{"formula": "thermal ALD of TiSi2 on Si/Ti-terminated C54-TiSi2(131) (axes a < b < c) from TiCpCl3, then Si3H8", "case": "doses: 10 Pa for 2 s then 100 Pa for 10 s, with 5 s purges", "xc": "a mean-field microkinetic model on r²SCAN+rVV10//rev-vdW-DF2 (worse than guessing on published processes)", "remark": "this model missed its lab check; the model has no sink for the precursor's carbon, so any that stays limits growth; saturation is unsure, as dense layers rebuild the surface; no growth of TiSi2, with solid SiC favoured; that may be false, as this functional puts deposition too far uphill", "net Si growth per cycle (100 °C) [atoms/nm²]": 0.00, "net Ti growth per cycle (100 °C) [atoms/nm²]": 0.00, "net Si growth per cycle (200 °C) [atoms/nm²]": 0.00, "net Ti growth per cycle (200 °C) [atoms/nm²]": 0.00, "net Si growth per cycle (300 °C) [atoms/nm²]": 0.00, "net Ti growth per cycle (300 °C) [atoms/nm²]": 0.00}
{"formula": "thermal ALD of Ti5Si3 on Si/Ti-terminated Ti5Si3(0001) from Ti(N(CH3)2)2Cl2, then Si2Cl6, then H2", "case": "doses: 10 Pa for 2 s then 100 Pa for 10 s then 100 Pa for 10 s, with 5 s purges", "xc": "a mean-field microkinetic model on optB88-vdW//rev-vdW-DF2 (worse than guessing on published processes)", "remark": "this model missed its lab check; growth from the precursor alone may be false; the model has no sink for the precursor's carbon, so any that stays limits growth; some by-products' volatility is assumed; no growth of Ti5Si3; that may be false, as this functional puts deposition too far uphill", "net Si growth per cycle (200 °C) [atoms/nm²]": 0.00, "net Ti growth per cycle (200 °C) [atoms/nm²]": 0.00}